* ScTi6Ge4 (R-3m): DFT (r2SCAN) resistivity times mean free path along worst axis 36.8 ×10⁻¹⁶ Ω m², spin polarisation of current -20 %